Computed values

Calculations on YFeBN [P4/nmm] with DFT-r2SCAN yield an imaginary part of the interband dielectric function at 3 eV of 10 and an imaginary part of the interband dielectric function at 5 eV of 5.1.
Calculations on the Cr-Ni-Rh compound CrNi14Rh [Amm2] with DFT-r2SCAN yield a nearest-neighbour Ni–Ni distance of 2.45 angstrom, a shortest Cr–Ni distance of 2.48 angstrom and a shortest Cr–Rh distance of 2.48 angstrom.
With DFT-r2SCAN, we obtain for titanium tungsten phosphide (TiW3P4) [Pm] a mean Bader atomic volume of titanium of 9.2 Å³, a mean Bader atomic volume of tungsten of 14.1 Å³ and a mean Bader atomic volume of phosphorus of 16.6 Å³.
Calculations on Rb3SrCe2S6 [C2/m] with r²SCAN+rVV10 yield a shortest Ce–S distance of 2.80 angstrom, a shortest Sr–S distance of 2.98 angstrom and a shortest Rb–S distance of 3.25 angstrom.
With DFT-r2SCAN, we obtain for KGdCO3F2 [Fddd] a calculated energy band gap of 4.44 eV.
Calculations on the Cu-Au-Sn compound Cu3AuSn [P213] with DFT-r2SCAN yield an electron occupation of the 5p subshell per tin atom of 3.2 and a Sn 5p-band center vs. E_F (occupied states) of -4.12 eV.
With r²SCAN+rVV10, we obtain for strontium gold gallium phosphide (Sr2AuGaP) [P21/m] a wavelength of the dip in reflectivity of 610 nm and a reflectivity at the dip of 30 %.
With DFT-r2SCAN, we obtain for erbium chromium carbide (Er2Cr2C3) [C2/m] (remark: metallic, and in good metals electrons carry most of the heat) a Pugh's ratio B/G of 1.95, a longitudinal sound velocity of 5.63 km s⁻¹, a transverse acoustic velocity of 3.10 km s⁻¹, an average sound velocity of 3.46 km s⁻¹, a θ_D of 437 K and a κ_min of 1.2 W m⁻¹ K⁻¹.
Calculations on BaI2·2H2O [C2/c] with DFT-r2SCAN yield an electric field gradient V_zz at Ba of 8.80 ×10²¹ V/m², an EFG asymmetry parameter η at the Ba site of 0.74, a magnitude of e²qQ/h at the Ba site of 50.2 MHz, a highest nuclear quadrupole resonance frequency of barium of 27.3 MHz, an electric field gradient V_zz at O of -13.7 ×10²¹ V/m² and an EFG asymmetry parameter η at the O site of 0.80.
With r²SCAN+rVV10, we obtain for C11H12OS2 [P-1] a first-order pressure coefficient of the electronic gap of -147 meV/GPa, a calculated dE_g/d ln V of 1.53 eV, a calculated direct-gap volume deformation potential a_V of 1.39 eV and a bulk modulus of elasticity of 10.4 GPa.
With DFT-r2SCAN, we obtain for D019 Ti3Ga [P63/mmc] an imaginary part of the interband dielectric function at 0.5 eV of 82, an imaginary part of the interband dielectric function at 0.75 eV of 61, an imaginary part of the interband dielectric function at 1 eV of 49, an imaginary part of the interband dielectric function at 1.25 eV of 37, an imaginary part of the interband dielectric function at 1.5 eV of 24 and an imaginary part of the interband dielectric function at 2 eV of 24.
Calculations on Gd3ZrO [Pm-3m] with DFT-r2SCAN yield an absorption cross section per unit volume of a small sphere in water from 400 to 700 nm of 20 μm²/μm³ and an absorption cross section per unit volume of a small sphere in water from 700 to 1350 nm of 5.4 μm²/μm³.
With DFT-r2SCAN, we obtain for Hf2Ru5GeB2 [P4/mbm] an absorption cross section per unit volume of a small sphere in water from 400 to 700 nm of 7.8 μm²/μm³ and an absorption cross section per unit volume of a small sphere in water from 700 to 1350 nm of 5.2 μm²/μm³.
With DFT-r2SCAN, we obtain for the Nb-Ni-Au-Al compound NbNiAuAl [P4mm] a K_0 of 179 GPa.
With DFT-r2SCAN, we obtain for CsNiC2N2Cl [I4/mmm] an electron occupation of the 2p subshell per nitrogen atom of 3.7, an occupied N 2p band center relative to the valence band maximum of -4.53 eV, an electron occupation of the 3p subshell per chlorine atom of 5.7 and an occupied Cl 3p band center relative to the valence band maximum of -1.92 eV.
With DFT-r2SCAN, we obtain for zirconium palladium antimonide (Zr3Pd4Sb4) [Pm] a density of states at the Fermi energy including spin-orbit interaction of 0.19 per eV per atom.